DFT results

| formula | case | functional | remark | ¹⁷O quadrupole coupling constant (C_Q) [MHz] |
|---|---|---|---|---|
| amorphous phase of InGaZnO₄ (3 K/ps quench) | O atom (bonded to 3 In and 1 Zn at 1.90 to 2.45 Å), melt-quench model no. 7, without defects | r2SCAN with semicore states | such values missed their lab check; a learned potential made the glass | 2.85 |